ZrPt2S6 (space group C2/m)
functional: r2SCAN+D3(BJ)
remark: doubtful
CBM effective mass: 0.81 m_0

Ga4NAs2Sb (space group I-42m, tetragonal)
functional: r2SCAN
CBM effective mass: 0.05 m_0

Na3GaP2O8 (space group C2/m, monoclinic)
functional: r2SCAN
CBM effective mass: 0.49 m_0

FeBiTe (space group P21/c, monoclinic)
functional: LAK
remark: doubtful
CBM effective mass: 1.92 m_0

CaInFeF6 (space group P312)
functional: LDA
remark: doubtful
CBM effective mass: 6.33 m_0

ZnGeN2 (space group R-3m)
functional: PBEsol
CBM effective mass: 0.43 m_0

BaSnSeO6 (space group P312)
functional: PBEsol
CBM effective mass: 0.51 m_0

Cs2K2OBr2 (space group I4/mmm)
functional: MS-B86bl
CBM effective mass: 0.43 m_0

RbBrCl2 (space group P63/mmc, hexagonal)
functional: r2SCAN
CBM effective mass: 1.44 m_0

BaLuO2Cl (space group P4mm, tetragonal)
functional: TASK
CBM effective mass: 0.74 m_0

Cd7ZnSe8 (space group P3m1, trigonal)
functional: SG4
CBM effective mass: 0.06 m_0

CaGeCl4 (space group C2/m)
functional: rVV10
CBM effective mass: 0.68 m_0